Computed values

| Formula | Symmetry | Case | Functional | Remark | E_f [eV] |
|---|---|---|---|---|---|
| HSbS2 | P-1 | neutral H vacancy, 32-atom cell, from the pure elements | r2SCAN+D3(BJ) | - | 1.13 |
| Co8MoNb3 | P3m1 | neutral niobium vacancy (next to 12 Co, 1 Mo and 3 Nb), 36-atom supercell, referenced to the pure elements | r²SCAN | - | 2.54 |
| Sn12LaCa3 | P4/mmm | neutral tin-on-calcium antisite defect (site 2 of 2), 32-atom supercell, referenced to the pure elements | r²SCAN | doubtful | 2.67 |
| ZnVMg6O8 | P4/mmm | neutral oxygen vacancy (next to 5 Mg and 1 Zn), 32-atom supercell, referenced to the pure elements | PBEsol | - | 5.95 |
| La4SnSbSe2 | P2/m | neutral Sb vacancy, 32-atom cell, from the pure elements | SevenNet-l3i5 (machine-learned potential) | - | 3.25 |
| ThLi2Cs2Se4 | C2/m | neutral lithium vacancy, 27-atom supercell, referenced to the pure elements | r²SCAN | - | 3.48 |
| Mn3Nb6O11 | P-3m1 | neutral argon interstitial, 40-atom supercell, referenced to the pure elements | PBEsol | not the ground state | 5.31 |
| AlB2P2As | Cmc2_1 | neutral boron-on-arsenic antisite defect, 72-atom supercell, referenced to the pure elements | r²SCAN | - | 2.17 |
| CrMgF6 | P312 | neutral chromium interstitial, 24-atom supercell, referenced to the pure elements | r²SCAN | doubtful | -6.60 |
| ordered Sn0.25Ge0.125Si0.625 | P3m1 | neutral silicon-on-germanium antisite defect (site 2 of 2), 64-atom supercell, referenced to the pure elements | PBEsol | - | 0.04 |
| La3InO3 | C2/m | neutral La vacancy (site 1 of 3), 28-atom cell, from the pure elements | BEEF-vdW | doubtful: it includes the strain energy of another functional's geometry | 2.82 |
| Hf2Ta2C3 | P-1 | neutral Ta-on-Hf antisite, 35-atom cell, from the pure elements | HSE06 | doubtful: it includes the strain energy of another functional's geometry | 0.58 |